formula  symmetry  case  theory  remark  result
Na2CrFeF6  C2/m  -2% biaxial strain in the (001) plane  GGA-PBE  -  spin polarisation of the electronic states near the Fermi level -15.08 %; maximum local spin moment 3.259 μ_B; elastic strain energy 3.202 meV/atom; average in-plane normal stress (+ tensile, − compressive) -2.055 GPa
LiKH2Te2  Pm, no. 6  uniaxial strain ∥ [001]: +1.6%, transverse dimensions constant  GGA-PBE  -  directionally averaged hole effective mass (harmonic mean) 0.822 m_0; elastic strain energy 0.298 meV/atom; uniaxial stress σ (positive in tension) 0.273 GPa
BaPbZr2O6  Pmm2  -1.5% uniaxial strain along [001]  HSE06@PBE  -  calculated Eg^dir 4.891 eV
FeMn3As4  Pm, no. 6  lattice parameters set to Mn3FeP4 values  GGA-PBE  -  net spin moment 0.58 μB/atom
VSe  P63/mmc, no. 194  -  LDA  not the ground state  calculated electronic band gap 0.00 eV
Mg2SSe  Pmn21, no. 31  -  GGA-PBEsol  -  average volume per atom 24.2 Å³/atom
Ga4TeSe2S  P3m1, no. 156  ε_[11-20] = -0.5%, uniaxial  PBE+D3(BJ)  -  electron effective mass 0.12 m_0
Mn4SSeTe2  R3m, no. 160  -  MACE-MPA-0 (machine-learned potential)  without LO-TO splitting  highest Γ-point phonon frequency 251 1/cm